Relaxed structures from a DFT study of interstitial O near the interface of orthorhombic Hf0.5Zr0.5O2(100) on amorphous SiO2

They can include metastable forms and reference structures, such as a clean host or a free molecule. Learned potentials proposed many of the starting structures, and made any amorphous part.

A periodic cell (Hf25O174Si37Zr25), relaxed in r2SCAN:
261
Lattice="11.3069 0 0 0.0483 11.343 0 0 0 25.8547" pbc="T T T"
O 9.682 7.965 0.006
O 11.187 10.246 0.019
O 6.73 1.05 0.119
O 2.868 6.006 0.114
O 9.307 1.841 0.246
O 4.947 7.645 0.201
O 0.348 6.758 0.294
O 7.264 8.82 0.257
O 4.883 4.1 0.383
O 2.443 10.912 0.363
Zr 9.125 4.085 0.918
Zr 2.421 1.812 0.952
Hf 1.103 4.963 0.954
Hf 3.564 9.306 1.068
Zr 11.304 8.579 1.173
Zr 6.846 10.689 1.248
Hf 5.912 2.752 1.325
Zr 4.639 5.837 1.254
Hf 10.464 0.577 1.414
Hf 8.233 7.366 1.39
O 8.807 10.697 1.715
O 4.265 1.558 1.753
O 10.928 3.647 1.801
O 6.588 6.167 1.844
O 1.874 8.408 1.864
O 0.943 1.047 2.447
O 7.696 3.282 2.395
O 2.031 3.368 2.439
O 5.345 10.034 2.378
O 9.93 7.883 2.548
O 3.197 5.533 2.613
O 8.898 5.572 2.562
O 4.182 7.857 2.618
O 6.495 0.985 2.704
O 11.046 10.197 2.663
O 0.701 6.077 2.915
O 5.298 3.975 2.997
O 7.51 8.607 2.973
O 3.028 10.668 2.978
O 9.793 1.581 3.08
Zr 4.617 0.467 3.592
Zr 0.262 2.816 3.601
Zr 7.073 5.065 3.622
Zr 2.439 7.287 3.59
Zr 9.289 9.645 3.709
Hf 5.669 8.533 3.927
Hf 7.959 1.77 3.987
Hf 3.438 4.024 3.984
Hf 10.306 6.259 4.002
Hf 1.272 10.841 3.95
O 3.491 1.937 4.407
O 10.315 4.196 4.478
O 5.831 6.462 4.468
O 1.262 8.751 4.47
O 8.089 11.046 4.478
O 0.518 1.236 5.015
O 7.298 3.506 5.031
O 5.089 10.277 4.971
O 2.774 5.755 5.093
O 9.578 8.047 5.053
O 1.681 3.51 5.19
O 8.463 5.785 5.216
O 3.932 8.019 5.178
O 10.742 10.329 5.24
O 6.188 1.256 5.279
O 9.17 1.949 5.719
O 4.683 4.178 5.739
O 0.194 6.476 5.692
O 6.958 8.729 5.675
O 2.492 11.032 5.67
Zr 4.583 6.29 6.234
Zr 6.87 10.831 6.249
Zr 2.321 1.761 6.257
Zr 9.101 4.021 6.278
Zr 0.109 8.586 6.258
Hf 3.645 9.598 6.536
Hf 10.4 0.572 6.578
Hf 5.871 2.795 6.633
Hf 1.378 5.089 6.62
Hf 8.146 7.374 6.598
O 4.176 1.662 7.088
O 10.945 3.924 7.1
O 1.958 8.431 7.088
O 8.716 10.723 7.105
O 6.414 6.181 7.185
O 0.863 1.074 7.593
O 9.939 7.888 7.626
O 5.396 10.151 7.554
O 7.605 3.376 7.698
O 3.168 5.593 7.69
O 4.36 7.864 7.726
O 1.98 3.364 7.847
O 8.788 5.639 7.831
O 11.096 10.181 7.824
O 6.536 1.068 7.89
O 9.752 1.668 8.324
O 0.791 6.151 8.343
O 3.077 10.629 8.313
O 7.561 8.477 8.381
O 5.247 3.912 8.63
Zr 4.724 0.484 8.874
Zr 0.157 2.84 8.912
Zr 6.97 5.198 8.938
Zr 2.562 7.378 8.877
Zr 9.277 9.69 8.85
Hf 10.268 6.339 9.141
Hf 5.652 8.55 9.195
Hf 1.281 10.847 9.192
Hf 7.954 1.793 9.263
Hf 3.328 3.987 9.283
O 3.27 1.737 9.561
O 10.324 4.317 9.737
O 1.244 8.777 9.672
O 8.225 11.136 9.849
O 5.957 6.604 10.046
O 0.543 1.219 10.148
O 5.357 10.31 10.121
O 3.887 8.101 10.186
O 9.607 8.081 10.222
O 7.333 3.588 10.351
O 2.936 5.746 10.373
O 8.502 5.858 10.418
O 10.733 10.348 10.403
O 6.113 1.302 10.533
O 1.503 3.582 10.482
O 9.265 2.144 10.938
O 0.151 6.591 10.928
O 2.378 11.046 11.073
O 3.906 3.312 11.264
Zr 2.32 1.764 11.398
O 7.043 8.778 11.362
Zr 9.104 4.12 11.504
Zr 0.194 8.656 11.461
Hf 5.768 3.009 11.646
Hf 10.155 0.475 11.678
Hf 8.377 7.415 11.727
Zr 6.777 10.798 11.655
Hf 1.372 5.327 11.8
Zr 4.552 6.889 11.842
O 5.891 4.938 12.286
O 11.001 4.105 12.401
O 1.82 8.693 12.436
O 4.526 8.666 12.527
O 8.447 11.328 12.481
O 0.398 1.582 12.627
Hf 3.246 10.089 12.707
O 2.932 6.137 12.942
O 9.795 8.231 12.904
O 3.453 1.081 13.05
O 8.5 5.821 12.996
O 10.873 10.416 13.023
O 5.418 10.896 13.245
O 5.949 2.049 13.321
O 1.93 3.521 13.313
Si 0.335 2.995 13.371
O 8.629 3.409 13.388
O 0.632 6.241 13.563
Si 4.883 0.973 13.875
Si 5.585 5.168 13.91
O 5.29 6.714 13.853
Si 10.215 9.348 14.043
O 4.379 4.098 14.197
Si 8.348 4.751 14.248
Si 2.014 6.466 14.327
O 2.548 10.244 14.551
Si 2.872 3.877 14.671
O 6.837 4.752 14.83
O 11.157 2.897 14.854
O 0.152 8.897 14.945
O 8.971 9.569 15.07
O 2.391 7.725 15.24
O 2.288 5.201 15.333
Si 1.699 9.18 15.385
O 4.743 1.033 15.499
O 9.283 5.163 15.487
O 2.734 2.612 15.647
O 0.253 0.487 16.021
Si 11.047 2.006 16.185
O 9.474 1.948 16.521
Si 4.008 2.084 16.504
O 9.564 7.54 16.637
Si 9.048 9.075 16.638
O 4.927 3.401 16.771
Si 9.572 5.95 16.87
O 1.508 9.697 16.924
Si 0.3 10.73 17.233
O 0.543 2.831 17.315
O 10.951 5.325 17.438
O 7.595 9.195 17.383
O 10.156 9.998 17.38
O 7.437 3.159 17.491
Si 8.741 2.331 17.904
Si 5.994 3.689 17.943
O 3.575 1.546 17.975
O 8.527 5.627 18.036
Si 11.159 3.939 18.263
O 6.033 5.254 18.365
O 0.457 0.255 18.584
O 8.361 0.957 18.641
O 9.766 3.251 18.776
Si 6.988 8.97 18.891
Si 7.355 5.904 19.083
O 5.559 2.753 19.189
O 5.379 9.027 19.187
Si 4.206 1.906 19.444
O 7.38 7.481 19.36
O 0.822 4.25 19.491
O 1.304 6.908 19.709
O 7.655 10.082 19.846
O 0.659 9.454 19.904
Si 8.447 0.099 19.999
Si 0.227 10.991 20.058
O 4.61 0.53 20.156
Si 1.234 5.462 20.445
O 9.985 11.062 20.429
O 3.303 2.729 20.523
O 7.555 5.144 20.497
O 3.073 8.726 20.535
Si 1.52 8.279 20.554
Si 4.679 8.793 20.65
O 2.699 5.205 21.047
O 0.991 0.47 21.162
O 7.879 1.036 21.157
O 5.133 4.435 21.265
O 5.232 7.446 21.359
Si 3.624 3.99 21.525
Si 4.677 0.165 21.737
O 0.188 5.559 21.678
O 5.112 9.951 21.707
Si 6.641 4.682 21.752
O 0.895 8.052 22.041
O 7.24 3.315 22.341
O 3.259 0.369 22.423
Si 7.209 1.714 22.42
O 5.715 1.111 22.541
Si 1.699 0.668 22.583
Si 0.405 6.699 22.813
O 6.554 5.823 22.898
Si 5.492 7.048 22.909
O 3.432 3.728 23.116
O 1.444 2.16 23.157
O 4.106 6.703 23.648
O 8.086 1.366 23.743
O 10.361 6.775 23.681
O 6.184 8.267 23.739
O 1.198 10.931 23.668
O 1.612 6.328 23.799
Si 2.548 2.859 24.16
Si 2.832 6.981 24.645
O 3.335 1.721 24.974
Si 7.932 1.878 25.246
O 2.671 8.504 25.158
Si 10.188 6.421 25.265
Si 5.885 8.684 25.25
Si 1.134 11.086 25.255
O 1.887 3.57 25.51
O 10.697 4.778 25.507
O 7.449 3.383 25.606
O 5.214 10.109 25.63
O 0.59 1.212 25.777
O 8.642 5.869 25.806

A periodic cell (Hf50O349Si74Zr50, charge +2), relaxed in HSE06:
523
Lattice="11.3553 11.343 0 -11.2586 11.343 0 0 0 25.8547" pbc="T T T"
O -1.604 7.975 0.015
O -2.613 17.23 0.004
O -1.576 19.318 0.037
O 2.891 5.992 0.135
O -0.094 10.244 0.057
O -0.067 21.595 0.066
O -6.343 7.644 0.23
O -4.029 8.838 0.246
O -4.502 12.399 0.169
O 6.779 12.418 0.195
O 2.927 17.344 0.164
O 0.364 6.775 0.306
O 4.964 7.65 0.261
O 7.272 8.847 0.303
O -1.936 13.222 0.285
O 9.352 13.227 0.297
O 0.389 18.117 0.331
O -8.86 10.918 0.37
O 2.46 10.912 0.389
O -6.345 15.472 0.408
O 4.941 15.472 0.42
Zr -2.185 4.122 0.946
Hf 1.105 4.968 0.941
Hf 1.147 16.309 0.947
Hf -7.744 9.288 1.034
Zr -8.844 13.167 0.952
Zr 2.47 13.163 0.963
Zr -2.137 15.452 0.958
Hf 3.568 9.287 1.067
Zr -0.002 8.579 1.198
Zr 0.031 19.93 1.21
Zr 4.648 5.831 1.29
Zr -4.466 10.679 1.268
Zr 6.828 10.701 1.289
Zr 4.697 17.187 1.292
Hf -3.072 7.389 1.39
Hf -0.787 11.932 1.432
Hf 10.504 11.94 1.442
Hf -5.335 14.114 1.357
Hf 5.961 14.127 1.375
Hf -3.031 18.731 1.428
O -0.391 3.711 1.845
O -2.507 10.736 1.75
O 8.781 10.742 1.776
O -7.013 12.958 1.786
O 4.296 12.952 1.807
O -4.711 6.197 1.869
O 1.87 8.446 1.894
O -0.341 15.054 1.854
O -4.678 17.547 1.899
O 1.909 19.807 1.887
O -5.987 10.09 2.391
O 5.337 10.083 2.433
O -3.57 14.666 2.435
O 7.74 14.669 2.44
O 0.924 1.089 2.464
O 2.021 3.399 2.45
O 0.984 12.426 2.466
O 2.07 14.741 2.454
O -2.412 5.607 2.583
O 3.203 5.581 2.649
O -7.148 7.914 2.643
O -1.397 7.924 2.557
O -2.376 16.949 2.612
O -1.35 19.27 2.579
O 4.16 7.919 2.699
O -0.264 10.219 2.693
O -4.777 12.36 2.74
O 3.255 16.927 2.655
O -0.235 21.57 2.699
O 6.528 12.366 2.763
O 0.71 6.153 2.938
O -3.815 8.69 2.949
O 0.757 17.501 2.946
O 7.497 8.659 3.016
O 3.027 10.74 3.041
O -8.294 10.753 3.03
O -5.964 15.382 3.01
O 5.346 15.385 3.015
O -1.515 1.628 3.115
O -1.458 12.968 3.1
Zr 0.254 2.849 3.609
Zr -4.243 5.112 3.642
Zr 2.419 7.316 3.614
Zr 4.651 11.845 3.626
Zr -6.667 11.853 3.598
Zr 0.313 14.183 3.61
Zr 2.473 18.671 3.598
Zr -2.033 9.689 3.708
Zr 9.26 9.696 3.732
Zr -4.206 16.457 3.658
Hf -5.653 8.589 3.937
Hf 3.431 4.072 4.01
Hf -1 6.297 4.01
Hf 5.656 8.582 3.99
Hf -10.052 10.884 3.974
Hf 1.269 10.873 3.983
Hf -3.302 13.153 4.005
Hf 8 13.154 4.027
Hf 3.48 15.418 4.009
Hf -0.951 17.647 4.018
O -0.956 4.245 4.529
O -5.47 6.534 4.468
O 5.847 6.53 4.525
O 1.281 8.791 4.521
O -3.188 11.103 4.522
O -7.742 13.336 4.469
O 3.57 13.328 4.48
O -0.907 15.592 4.521
O 1.312 20.142 4.509
O 8.105 11.102 4.556
O 0.512 1.284 5.033
O -6.23 10.341 5.007
O 0.582 12.616 5.029
O 2.767 5.812 5.125
O -1.717 8.091 5.051
O 5.08 10.338 5.054
O -3.948 14.898 5.059
O 7.352 14.903 5.065
O 2.813 17.159 5.112
O -1.681 19.439 5.073
O 1.685 3.551 5.235
O -2.829 5.826 5.211
O -7.353 8.078 5.242
O 1.74 14.89 5.228
O -2.787 17.175 5.25
O 3.974 8.072 5.319
O -0.575 10.366 5.264
O -5.052 12.636 5.337
O -0.538 21.722 5.277
O 6.245 12.638 5.353
O -4.326 8.825 5.647
O 0.197 6.534 5.717
O 6.976 8.826 5.728
O -8.825 11.101 5.707
O 2.499 11.078 5.732
O -2.063 13.373 5.731
O -6.556 15.613 5.722
O 4.737 15.604 5.717
O 0.242 17.881 5.722
O 9.226 13.371 5.764
Zr -2.203 4.084 6.289
Zr 4.564 6.331 6.292
Zr 0.097 8.625 6.263
Zr -4.436 10.878 6.258
Zr 6.844 10.894 6.303
Zr -8.96 13.143 6.269
Zr 2.382 13.138 6.276
Zr -2.119 15.415 6.272
Zr 4.636 17.687 6.258
Zr 0.135 19.976 6.256
Hf -3.174 7.429 6.569
Hf -7.653 9.678 6.572
Hf 3.665 9.675 6.642
Hf -0.869 11.973 6.58
Hf 10.42 11.976 6.602
Hf -5.393 14.215 6.645
Hf 1.436 16.482 6.633
Hf -3.123 18.777 6.602
Hf 1.355 5.133 6.656
Hf 5.907 14.225 6.663
O -4.873 6.249 7.1
O 1.98 19.916 7.128
O -0.377 3.99 7.183
O 1.946 8.556 7.162
O 8.675 10.835 7.196
O -2.621 10.862 7.168
O -7.13 13.133 7.182
O 4.196 13.081 7.212
O -0.289 15.344 7.152
O -4.848 17.638 7.199
O 0.822 1.138 7.6
O -1.404 7.963 7.633
O -5.906 10.25 7.619
O 0.896 12.476 7.587
O 3.135 5.654 7.706
O 5.416 10.223 7.69
O -3.629 14.796 7.711
O 7.677 14.779 7.725
O 3.207 17.022 7.688
O -1.371 19.326 7.65
O -2.532 5.699 7.83
O -7.018 7.996 7.836
O -0.259 10.222 7.812
O -2.461 17.039 7.838
O -0.209 21.57 7.824
O 1.95 3.394 7.938
O 2.056 14.748 7.923
O 4.303 7.953 7.958
O -4.748 12.518 7.97
O 6.572 12.5 7.998
O -3.776 8.598 8.291
O -8.241 10.812 8.347
O 0.835 17.649 8.324
O -1.549 1.748 8.435
O 0.761 6.272 8.35
O 3.091 10.82 8.398
O -1.467 13.121 8.352
O 5.301 15.327 8.412
O -5.999 15.357 8.447
O 7.521 8.559 8.468
Zr -4.362 5.233 8.889
Zr 2.487 7.436 8.913
Zr -2.066 9.746 8.855
Zr 9.235 9.774 8.872
Zr -6.544 11.972 8.916
Zr 0.254 14.227 8.915
Zr -4.284 16.569 8.861
Zr 2.573 18.811 8.851
Zr 0.143 2.886 8.955
Zr 4.804 11.97 8.973
Hf 1.228 10.838 9.138
Hf -10.085 10.852 9.143
Hf -0.994 17.773 9.135
Hf -1.097 6.432 9.167
Hf -5.592 8.732 9.238
Hf 3.396 3.993 9.306
Hf -3.288 13.253 9.28
Hf 3.484 15.407 9.331
Hf 5.677 8.665 9.378
Hf 7.97 13.277 9.359
O -5.585 6.645 9.663
O 1.218 8.793 9.669
O 1.267 20.137 9.666
O -0.999 4.374 9.841
O -0.868 15.741 9.761
O -2.975 11.302 9.944
O -7.791 13.265 9.897
O 5.855 6.565 9.995
O 8.286 11.26 10.015
O 3.609 13.337 9.985
O 0.59 1.217 10.116
O 0.699 12.58 10.092
O -1.703 8.176 10.217
O -6.119 10.49 10.209
O 2.79 17.21 10.243
O -1.65 19.508 10.237
O 2.746 5.792 10.291
O 5.237 10.441 10.286
O -2.897 5.995 10.386
O -0.583 10.404 10.351
O -3.911 15.073 10.388
O 7.344 15.066 10.403
O -2.793 17.309 10.383
O -0.541 21.724 10.361
O -7.404 8.236 10.503
O 3.88 8.157 10.568
O -5.015 12.825 10.647
O 6.236 12.813 10.644
O 1.679 14.918 10.61
O 1.579 3.537 10.654
O -4.246 9.027 10.893
O 0.029 6.599 10.983
O -1.977 13.614 10.969
O 4.719 15.697 11.038
O 0.035 17.916 11.027
O -8.979 10.912 11.139
O 2.289 10.899 11.09
O -6.762 15.426 11.091
O -2.166 2.225 11.153
O 6.972 8.869 11.289
Zr -2.102 15.612 11.435
Zr 4.526 17.798 11.408
Zr 0.194 20.025 11.441
Zr -2.298 4.307 11.492
Zr 4.401 6.286 11.476
Zr 0.114 8.706 11.454
Zr -9.091 12.949 11.494
Zr 2.242 12.939 11.491
Hf -1.261 11.817 11.625
Zr -4.557 10.959 11.651
Zr 6.739 11.029 11.748
Hf 10.035 11.775 11.658
Hf -2.931 18.866 11.703
Hf -3.061 7.598 11.8
Hf 1.341 16.659 11.831
Hf 1.169 5.285 11.876
Hf -5.182 14.489 11.933
O -4.922 6.48 12.134
Hf 5.937 14.427 12.105
O 1.798 8.36 12.318
Hf -7.929 9.528 12.3
Hf 3.336 9.597 12.324
O 1.884 19.612 12.259
O -0.492 4.014 12.525
O -0.357 15.416 12.512
O 0.273 1.515 12.611
O 8.47 11.142 12.63
O -2.903 11.343 12.569
O 0.326 12.899 12.574
O -5.412 16.69 12.703
O 3.11 17.225 12.825
O 2.894 5.884 12.941
O 4.68 7.849 12.894
O -1.445 8.259 12.876
O -0.431 10.421 12.925
O 3.534 12.356 12.94
O -1.478 19.573 12.888
O -0.299 21.673 12.921
O -2.544 5.869 12.97
O -6.199 10.682 13.02
O -7.832 12.696 13.026
O -2.75 17.248 12.978
O -6.674 7.887 13.126
O 5.186 10.432 13.146
O -3.281 14.905 13.132
O 6.134 12.65 13.153
O -5.28 13.002 13.249
O 1.972 14.684 13.237
O 7.461 15.241 13.21
Si 0.196 2.884 13.438
O 1.78 3.406 13.434
O -4.036 8.437 13.449
Si 0.365 14.274 13.395
Si -5.193 7.367 13.532
O 4.584 14.795 13.572
O 0.61 6.058 13.68
O 0.89 17.261 13.736
Si 4.833 11.897 13.812
Si -6.524 12.112 13.781
Si -1.06 9.383 14.015
Si -0.946 20.653 14.014
Si -3.521 5.242 14.129
O 5.33 7.682 14.121
O -8.627 9.931 14.123
O 2.689 9.976 14.186
O -6.884 15.274 14.202
Si -3.106 16.185 14.176
Si -5.868 16.549 14.253
Si 2.357 17.528 14.305
Si 2.031 6.294 14.361
Si 3.219 14.904 14.384
O -4.819 6.162 14.584
Si 2.831 3.699 14.703
O 4.708 6.599 14.821
O 0.228 8.92 14.837
O 0.344 20.082 14.776
O -0.438 2.657 14.854
O -0.156 14.113 14.854
O -4.492 16.299 15.025
O 9.154 9.568 15.112
O -2.212 9.654 15.115
Si 1.915 20.33 15.137
O 2.35 7.601 15.204
Si 1.794 9.114 15.205
O 2.954 16.289 15.16
O 2.606 18.859 15.154
O -2.021 16.342 15.349
O 2.37 5.062 15.386
O -6.607 12.141 15.413
O 4.782 12.072 15.428
O -2.661 5.041 15.47
O 2.885 13.742 15.459
O -8.531 13.798 15.693
O 0.314 0.332 15.975
O 0.322 11.717 15.98
Si -0.354 1.775 16.21
Si -0.202 13.218 16.192
O -1.848 7.406 16.426
Si 4.102 13.22 16.386
Si -7.228 13.219 16.473
O -1.675 18.73 16.484
Si -2.182 8.989 16.614
O -9.525 9.605 16.643
O -1.766 13.112 16.552
O 5.049 14.54 16.552
Si -2.028 20.304 16.64
Si -1.955 5.823 16.718
O 1.709 9.705 16.727
O 9.474 12.884 16.655
O -6.267 14.518 16.686
Si -1.698 17.141 16.74
O -0.565 5.063 17.053
Si 0.606 21.88 17.136
Si 0.425 10.593 17.167
O 0.443 2.672 17.285
O 0.61 14.053 17.307
O 7.484 14.423 17.338
O -0.325 16.502 17.293
O -3.605 9.158 17.418
O 7.808 9.154 17.422
O -0.955 9.742 17.373
O -3.798 14.372 17.449
O -0.797 21.073 17.364
Si 6.031 14.946 17.772
O 3.653 12.78 17.882
Si -2.512 13.547 17.909
Si 8.679 13.527 17.905
Si -5.245 14.894 17.88
O -2.733 16.859 17.927
O -7.612 12.712 17.96
Si -0.293 3.855 18.114
O -2.745 5.613 18.088
Si -0.107 15.181 18.216
O -5.218 16.473 18.245
O 6.087 16.517 18.175
O -10.403 11.336 18.497
O 0.622 11.463 18.522
O -1.637 3.142 18.704
O -2.94 12.22 18.693
O -1.489 14.493 18.745
O 8.076 12.32 18.773
Si -4.302 8.922 18.896
Si 7.137 8.895 18.905
Si -4.02 5.831 19.016
Si -3.906 17.129 18.981
O 5.552 14.095 19.053
O -5.914 9.036 19.196
O 5.532 9.034 19.206
O -5.699 14.022 19.156
O 0.625 4.339 19.321
O -4.037 7.398 19.312
O -3.854 18.7 19.271
Si -7.023 13.141 19.428
Si 4.245 13.202 19.355
O 0.804 15.575 19.459
O 1.32 6.878 19.666
O 1.309 18.202 19.723
O 0.75 9.396 19.912
O 7.876 9.926 19.903
O -3.612 9.978 19.897
Si 0.294 10.92 20.012
Si -2.778 11.344 20.033
Si 8.527 11.395 20.014
O 0.593 20.698 20.029
Si 0.394 22.284 19.965
O 10.109 11.296 20.057
O 4.692 11.869 20.122
O -6.592 11.808 20.192
O -1.262 10.978 20.335
O -3.854 5.067 20.419
Si 1.161 5.424 20.359
O 3.168 8.636 20.449
O 3.314 14.013 20.42
O -3.754 16.386 20.409
Si 1.249 16.75 20.44
Si 1.612 8.215 20.53
O -8.257 8.69 20.459
O -7.955 13.97 20.469
Si -6.651 8.754 20.635
Si 4.763 8.776 20.632
Si 1.558 19.556 20.58
O 2.619 5.059 20.911
O 2.728 16.471 20.99
O -10.221 11.729 21.145
O 1.04 11.758 21.154
O -3.28 12.246 21.246
O -6.179 15.743 21.233
O 8.077 12.136 21.349
O 5.152 15.638 21.26
O -6.126 7.402 21.361
O 5.308 7.452 21.383
Si 3.578 3.908 21.458
Si 3.628 15.238 21.469
O 0.19 5.544 21.653
O -6.26 9.877 21.741
O 5.106 9.951 21.695
Si 4.731 11.51 21.704
Si 6.657 15.933 21.707
Si -4.655 15.957 21.686
O 0.25 16.837 21.714
Si -6.571 11.448 21.772
O 1.02 7.986 22.029
O 1.04 19.297 22.097
O 7.341 14.579 22.238
O -4.062 14.579 22.254
O 3.315 11.738 22.39
Si -4.021 12.988 22.433
Si 7.302 12.987 22.438
O -7.983 11.718 22.451
O 5.787 12.435 22.502
Si -9.556 11.962 22.582
Si 1.743 11.969 22.576
O -5.492 12.341 22.573
O -4.787 5.743 22.844
Si 0.46 6.662 22.8
O -4.698 17.095 22.844
Si -5.827 6.988 22.9
Si 5.537 7.008 22.921
Si 0.482 17.969 22.852
O 3.367 3.68 23.055
O 3.41 14.994 23.06
O 1.408 2.103 23.161
O 1.441 13.442 23.176
O 4.148 6.682 23.669
O -0.884 6.776 23.684
O -5.117 8.188 23.75
O -10.106 10.902 23.69
O 1.24 10.894 23.691
O 4.16 17.994 23.677
O -0.874 18.101 23.711
O 1.65 6.282 23.808
O 6.232 8.198 23.796
O -3.157 12.744 23.786
O 8.109 12.728 23.819
O 1.664 17.588 23.867
Si 2.507 2.837 24.139
Si 2.547 14.168 24.151
Si 2.865 6.95 24.653
Si 2.893 18.28 24.668
O -7.946 13.079 24.988
O 3.353 13.064 24.993
O 2.707 8.471 25.177
Si -5.409 8.664 25.245
O 2.74 19.809 25.165
Si -1.097 6.439 25.268
Si 5.905 8.67 25.284
Si -10.178 11.088 25.273
Si 1.155 11.08 25.274
Si -3.313 13.24 25.286
Si 7.971 13.25 25.308
Si -1.071 17.779 25.297
O 1.862 3.565 25.497
O -0.613 4.795 25.533
O 1.913 14.904 25.508
O -0.575 16.135 25.545
O -6.078 10.09 25.629
O 5.231 10.096 25.659
O -3.803 14.737 25.658
O 7.491 14.752 25.666
O 0.584 1.21 25.799
O -2.647 5.893 25.821
O 0.649 12.543 25.799
